Simulation summary

the gas-phase reaction Pd(dmap)2 → Pd(dmap) + dmap, dmap: 1-dimethylamino-2-propoxo / a collision-limit estimate on ωB97M-V//PBE0-D3(BJ) (remark: not checked against measurements; unsure, as CCSD(T) disagrees) / upper bound on log10(k∞/s⁻¹) at 200 °C: -20.7 / upper bound on log10(k∞/s⁻¹) at 300 °C: -13.1 / upper bound on log10(k∞/s⁻¹) at 400 °C: -7.8
NH2-terminated α-cristobalite SiO2(101) (4.9 NH2/nm²), band of the symmetric N-H stretch of weakly hydrogen-bonded NH2 bonded to Si (the lower in wavenumber of 2 such; 4 modes per cell), 1.6 nm² cell / DFT (PBEsol) (remark: not checked against measurements; one of several forms of this termination) / infrared band strength per cell for out-of-plane polarisation: 13 km/mol
WHCl4 adsorbed on W(110) / rev-vdW-DF2 (remark: some starts fell apart, so it may be short-lived) / net adsorbate charge (Bader partitioning of the electron density): -1.30 e / ΔΦ (after minus before adsorption) at one adsorbate per 1.14 nm²: 0.62 eV / maximum harmonic vibrational wavenumber of the adsorbate: 1484 cm⁻¹
amorphous InGaZnO4 with one added K atom, charge +1, Fermi level at mid-gap, mean over cells' lowest sites / PBEsol on r2SCAN geometries (remark: not checked against measurements; a learned potential made the glass) / dissolution energy relative to bulk K: -2.63 eV / insertion energy relative to an isolated K atom: -3.56 eV
OH⁻-mediated Si–Ge bond scission in the SiGe model cluster SiH(GeH3)2-GeH3 in water, 3 further explicit waters, etchant at 1 mol/L, associative path / r2SCAN-D4/SMD//B3LYP-D4 (remark: this method missed its lab check) / Gibbs energy change ΔG for forming the prereaction complex from the separated reactants at 25 °C: 32.8 kJ mol⁻¹ / ΔG‡(TS1) vs. separated reactants (Si–O formation, 25 °C): 55.2 kJ mol⁻¹ / relative Gibbs energy of intermediate 1 (adduct, 25 °C, separated reactants = 0): 31.6 kJ mol⁻¹ / G(INT2) − G(separated reactants) at 25 °C (bond broken, new group on the center): 27.4 kJ mol⁻¹ / ΔG‡ for H transfer via TS3 measured from the separated reactants at 25 °C: 20.1 kJ mol⁻¹ / Gibbs energy ΔG of the post-reactive complex relative to the reactants at infinite separation (25 °C): -40.3 kJ mol⁻¹
gaseous TeH(NHMe), name: hydrido(methylamido)tellurium / B2GP-PLYP-D3(BJ)//ωB97X-D3(BJ) (remark: not checked against measurements) / vertical IE: 8.44 eV / ionization energy (adiabatic): 7.71 eV / EA (adiabatic, anion made up of loosely associated fragments): 0.45 eV / VDE of the anionic complex of weakly interacting fragments: 2.30 eV
CH3* + O* -> CH2* + OH* on Ru (0001) / optB88-vdW//rev-vdW-DF2 (remark: not checked against measurements) / reaction energy with each species adsorbed separately: 0.57 eV
aqueous cleavage of the B-O bond of B(OH)2-OSi(OH)3 (a cluster model of borosilicate glass) by HF with HCl, 3 further explicit waters, etchant at 1 mol/L, its parts already together, associative path / PBE0-D3(BJ)/SMD//B3LYP-D4 (remark: this method missed its lab check; the change with temperature is unreliable) / log10 k (Eyring, per bond, k in s⁻¹, 80 °C, 1 M preassociated etchant): 5.9
H-Si(100) surface (2×1, 1 H on each dimer atom), etch step (*Si)SiBr3 + HBr(g) → *SiH + SiBr4(g) (HBr breaking the last Si-Si back bond; once the site has reacted with 2 HBr), 1.18 nm² cell / r2SCAN+rVV10 (remark: its k-points omit Γ, so the gap may be too wide) / pre-reaction highest occupied energy level of the slab with respect to vacuum: -5.54 eV / energy of the lowest unoccupied state of the initial slab, referenced to vacuum: -3.74 eV
pristine GaN(10-10), ordered monolayer of the thiol C8H18S (R-SH → RS* + H*, R = octyl, H* on a surface anion) / BEEF-vdW on rev-vdW-DF2 geometries (remark: this kind of calculation missed its lab check) / optimal packing density among 2.43, 3.04 and 4.06 (lowest energy per molecule): 2.43 molecules/nm²
CH2CHCH2-covered Si-terminated PtSi(011) (cell axes b < a < c), 1.58 nm² cell / RPBE//rev-vdW-DF2 (remark: not checked against measurements; the surface itself rearranges; a forced packing, past saturation) / mean energy of formation per adsorbate from CH4(g) and H2(g) at 8.2 per nm²: 4.35 eV / mean energy of formation per adsorbate from CH4(g) and H2(g) at 8.9 per nm²: 4.68 eV
S substituting for Si at the Σ3 (112)[1-10] symmetric tilt grain boundary in fluorite CoSi2, substituting on the most open Si site, one solute atom per 1.04 nm² / r2SCAN meta-GGA (remark: not checked against measurements) / E_seg vs. substitutional solute in bulk CoSi2 (E_seg < 0: segregation favored): -0.19 eV
BaSnO3 in its perovskite form, (110) film at +2% biaxial strain, space group Ibam, pseudocubic axes a ≤ b, single domain at 0 K and fixed strain / DFT (PBEsol) (remark: not checked against measurements; its symmetry isn't settled; the gap is narrow, which makes responses unsure) / average static permittivity ⟨ε_s⟩: 23.2 / zero-frequency dielectric constant for E ⊥ film plane: 20.5 / zero-frequency relative permittivity along a: 22.5 / static κ along the b axis: 22.5 / static ε_r along c: 24.6
c-BN, nitrogen vacancy (V_N), in its lowest form at each charge / HSE06 hybrid DFT (remark: not checked against measurements) / relaxation volume of the defect with charge 0: -1.3 Å³ / min. slope of formation energy vs. (001) biaxial tensile strain across orientational variants of the defect, charge 0: -27 meV/% / (dE_f/dε_∥)_max over orientations, (001) biaxial strain, tension positive, q = 0: 207 meV/% / minimum ∂E_form/∂ε over orientations, uniaxial tension along [110] with lateral relaxation, charge state 0: -14 meV/% / strain derivative of the defect formation energy for uniaxial stress along [110] (tensile strain positive), charge state 0, maximum over defect orientations: 104 meV/%
single O atom inserted into amorphous Ti35Si22N43, in one cell, at the highest saddle of the easiest endless path, with nearby atoms Si 1.70, Ti 1.98, Ti 2.09 Å away, without zero-point energy / PBEsol on rescaled r2SCAN geometries (remark: not checked against measurements; for H in metallic glasses such barriers are mostly above the measured ones; a learned potential made the glass) / activation energy for permeation per atom relative to triplet O2 gas: -2.41 eV
w-InN, chlorine-for-nitrogen substitution (Cl_N) / DD-RSH-CAM / nearest-neighbor Cl-In distance (charge state +2): 2.57 angstrom / Δr(Cl) from the lattice site, q = +2: 0.08 angstrom
gas-phase EI fragmentation CF3 + e⁻ → [CF2]⁺ + F + 2e⁻ / PBE0-D3(BJ)//ωB97X-D3(BJ) (remark: not checked against measurements) / 0 K thermochemical threshold energy: 14.99 eV
anatase-phase TiO2 in which zirconium replaces 1 of the titanium atoms in 8 formula units, (101) film at -2% biaxial strain, space group Cm, the ideal anatase cell's axes, single domain at 0 K and fixed strain / r2SCAN+rVV10 with PBEsol's Born charges and ε∞ (remark: this method missed its lab check; the cell is polar, so this may be a frozen ferroelectric's response) / minimum eigenvalue of the total (electronic + ionic) dielectric tensor: 22.4 / intermediate principal value of the static permittivity tensor: 43.7 / largest principal static dielectric constant: 65.3
rhombohedral YOF in R-3m, No. 166, hydrogen interstitial (H_i) / HSE06 hybrid DFT (remark: a lower state may be missing; the host's gap may be too narrow) / charge-state transition level (+/−) referenced to the VBM: 4.00 eV / charge-state transition level (+/−) under the CBM: 2.63 eV
reactant complex of the gas-phase abstraction Ru(PhEt)(chd) + CH3 → Ru(cyclo[C(CH2CH2)CHCHCHCHCH])(chd) + CH4, doublet; PhEt: ethylbenzene, chd: 1,3-cyclohexadiene / ωB97X-D3(BJ) / entropy relative to the separated reactants at 298 K and 1 bar: -95.1 J/(mol K) / Σq_Hirshfeld (atoms of reactant 1): -0.02 e / net unpaired spin population on the atoms from the first reactant: 0.04
oxidative attack by aqueous peroxyacetic acid on the Ge–H bond of the Ge model cluster Ge(GeH3)3-H, 3 further explicit waters, etchant at 1 mol/L, one-step oxidation / ωB97M-V/SMD//B3LYP-D4 (remark: this method missed its lab check; B3LYP-D4 and ωB97M-V disagree, so the saddle may be misplaced; probably too high, as this functional overestimates saddles with a long O-O bond; ωB97M-V's barriers for Ge and SiGe are far above those from measured etch rates) / Gibbs energy of activation at 25 °C taken as the largest increase from the reactants or any preceding minimum: 117.7 kJ mol⁻¹ / log10(k_Eyring/s⁻¹) per bond at 25 °C with 1 mol/L etchant: -7.8 / log_10 of the per-bond second-order Eyring rate constant (M⁻¹ s⁻¹) at 25 °C in the dilute limit: -7.8
N-for-O substitution in amorphous In-Ga oxide with 2 In to every 1 Ga / r2SCAN meta-GGA (remark: a learned potential made the glass; not checked against measurements, and a related check on crystals missed) / site-to-site variation (standard deviation) of the +1/-1 defect level: 0.27 eV / site-to-site standard deviation of the charge transition level ε(+1/-1) relative to the VBM: 0.24 eV
beta-Ga2O3, carbon-for-oxygen substitution (C_O), on the O site with 4 Ga neighbours at a mean 2.01 Å, net spin 1 μB at charge -1 and 0 μB at charge -2, in a metastable form at charge -1 / HSE06 hybrid DFT / offset ΔQ of the potential energy curve minima for charge states -1 and -2: 2.20 amu^½ Å / peak atomic displacement for the -1/-2 charge-state pair: 0.12 angstrom
gaseous LaCl2(OMe), name: dichloro(methoxo)lanthanum / ωB97M-V//ωB97X-D3(BJ) / contribution of lanthanum 6s atomic orbitals to the molecular orbital holding the excess electron in the relaxed anion: 46 % / contribution of lanthanum 5d atomic orbitals to the molecular orbital holding the excess electron in the relaxed anion: 33 % / proportion of the additional electron's orbital in the relaxed negative ion not described by the free atoms' occupied shells: 19 % / root-mean-square orbital radius r_rms of the excess electron (relaxed anion): 2.6 angstrom
MoO(NH2)Cl* → MoOCl* + NH2* on the Mo/N-terminated β-Mo2N(001) surface / harmonic transition-state theory on RPBE//rev-vdW-DF2 / log10(k_f/s⁻¹) at 200 °C: 6.6 / log10(k_f/s⁻¹) at 300 °C: 7.7 / log10(k_f/s⁻¹) at 400 °C: 8.5 / log₁₀(k_−1/s⁻¹), reverse step, per site with θ = 1 for each reacting adsorbate, T = 300 °C: 8.1
clean InN (10-10), reaction Ge (adatom) + In (top layer) → Ge (top layer) + In (adatom) (incorporation of an adatom), 1.61 nm² cell / HSE06-D3(BJ)//r2SCAN+rVV10 (remark: not checked against measurements; includes a rearrangement of the surface) / energy change on incorporation (negative if favorable): -1.04 eV
Si0.5Ge0.5(100)(2×1) with one F per dimer atom, etch step (*Ge)2(*GeF)SiF + HF(g) → (*Ge)2SiF2 + *GeHF (HF breaking the Si-Ge dimer bond), at a site where one Si atom starts bonded to F at 1.59, Ge at 2.38, Ge at 2.39, Ge at 2.46 Å, 1.22 nm² cell / r2SCAN+rVV10 (remark: this method missed its lab check on barriers; one random arrangement of the alloy) / ΔE‡ relative to the adsorbed state: 1.33 eV / E_TS − E_separated reactants: 0.86 eV / activation barrier in the reverse direction: 2.60 eV
product complex of the gas-phase protolysis Al(CH3CH(CH3)O)(CH3)2 + HCOOH → Al(HCOO)(CH3)2 + CH3CH(CH3)OH, singlet / ωB97M-V//ωB97X-D3(BJ) (remark: not checked against measurements) / enthalpy relative to the separated reactants at 298 K: -154.7 kJ mol⁻¹
gas-phase dissociation HtBu-amd → tBu-amd + H, parent molecule: N,N'-di-tert-butylacetamidine / r2SCAN-D4//ωB97X-D3(BJ) (remark: not checked against measurements) / bond dissociation energy (BDE) at 0 K: 3.97 eV
the gas-phase dissociative electron attachment e⁻ + GaClBr → GaBr⁻ + Cl / CCSD(T)//ωB97X-D3(BJ) (remark: not checked against measurements) / 0 K thermochemical threshold energy: 1.70 eV
bare (01-12) face of alpha-phase Fe2O3, reaction Fe(acac)2* + Hacac(g) → Fe(acac)3* + H* (on O) at a top Fe atom (originally bonded to 5 O), 1.35 nm² cell / rev-vdW-DF2//r2SCAN+rVV10 (remark: not checked against measurements; a state may be metastable; crowded by its periodic images) / ligand uptake energy (negative = exothermic): -1.12 eV
gas-phase reaction e + B(NH2)3 → NH2⁺ + B(NH2)2 + 2e / r2SCAN-D4//ωB97X-D3(BJ) (remark: not checked against measurements) / 0 K thermochemical threshold energy: 16.09 eV